Simulation summary

rutile SnO2 in P4_2/mnm, N incorporated on the O sublattice paired with a H interstitial defect, charge +1, spin 1/2, about Cs symmetry, nucleus: O with 3 Sn at 2.05 to 2.09 Å, 2.9 Å from the atom with the most spin, mean of 2 alike by PBEsol on HSE06 geometries (remark: a lower, rearranged state exists) => ¹⁷O isotropic hyperfine coupling constant -0.84 MHz, electron–nuclear dipolar coupling constant T for ¹⁷O (A∥ = A_iso + 2T) -4.01 MHz, ¹⁷O nuclear quadrupole coupling e²Qq/h 6.35 MHz, net spin within the atom's Voronoi cell 0.022 electrons
IrAl in Pm-3m, Ni on Al's site at the antiphase boundary on (110), with a shift of 1/2[1-11], after sliding sideways from the ideal structure by DFT-r2SCAN (remark: not checked against measurements; the reference site may not be converged) => segregation energy at the site closest to the fault plane (negative = bound) 0.446 eV, E_seg at the most stable site near the fault, negative for binding 0.305 eV
a-InZnO (In:Zn = 1:3), Zn atom (bonded to 4 O at 1.90 to 2.04 Å) (the lower in coupling of 2 such), defect-free, melt-quenched sample 2 by r²SCAN with semicore states (remark: such values missed their lab check; a learned potential made the glass) => ⁶⁷Zn quadrupole coupling C_Q (eQV_zz/h) 17.9 MHz
gaseous MoO2Cl(NEtMe), name: chloro(ethylmethylamido)dioxomolybdenum by ωB97X-D3(BJ) => r(Mo-O) (center to ligand) 1.677 Å, Mo–Cl separation 2.280 Å, Mo–N separation 1.891 Å, Cl-Mo-N bond angle 108 deg, Cl-Mo-O bond angle (min.) 110 deg, largest chlorine–molybdenum–oxygen bond angle 111 deg
amorphous In-Ga-Zn oxide (In:Ga:Zn = 4:2:3), defect-free by HSE06 on r²SCAN geometries (remark: such values missed their lab check; a learned potential made the glass) => ¹⁷O NMR quadrupolar coupling C_Q (mean absolute value, averaged over 6 melt-quench models) 3.59 MHz, lower end of the range of mean ¹⁷O C_Q magnitudes across 6 quenched samples 3.46 MHz, ¹⁷O NMR quadrupolar coupling C_Q (mean absolute value, maximum over 6 melt-quench models) 3.77 MHz, scatter (1σ) of the mean size of the quadrupole coupling C_Q of ¹⁷O (over 6 quenched samples) 0.12 MHz, mean size of the quadrupole coupling C_Q of ⁶⁷Zn (mean over 6 quenched samples) 22.2 MHz, mean size of the quadrupole coupling C_Q of ⁶⁷Zn (lowest of 6 quenched samples) 20.1 MHz
m-ZrO2, O self-interstitial, charge +1, spin 1/2, about C1 symmetry, nucleus: Zr with 8 O at 2.10 to 2.30 Å, 2.19 Å from the atom with the most spin by DD-PBE0 on HSE06 geometries (remark: this charge is never the stable one) => net spin within the atom's Voronoi cell -0.013 electrons
gas-phase reaction HfCp2(NMe2)2 → HfCp2H(NMe2) + MeN=CH2 by ωB97M(2)//PBE0-D3(BJ) (remark: not checked against measurements) => single-step enthalpy barrier at 298 K 216.1 kJ/mol
glassy InGaZnO4, O atom (bonded to 2 In and 1 Ga; 1.77 Å from the defect) at an O vacancy holding one H (charge -1; as H on metal; the missing O was bonded to 3 In; nearest metals In at 1.9 Å, In at 2.0 Å, In at 2.2 Å, Zn at 3.0 Å and In at 3.1 Å) by HSE06 on r²SCAN geometries (remark: such values missed their lab check; a learned potential made the glass; it may ionize in a larger cell; metals trap two of the electrons, and in HSE06 such forms are almost never as stable as charge +1) => ¹⁷O quadrupolar coupling constant C_Q -3.99 MHz